Computed values

Compound, Case, Method, Remark, Segregation energy from a substitutional site in bulk MoSi2 (negative if bound) [eV]
C11b MoSi2 with Co substituted on Mo sites at the (112)[1-10] symmetric tilt grain boundary, "substituted for the most compressed Mo atom, one solute atom per 0.82 nm² of grain boundary", r2SCAN, not checked against measurements, -0.57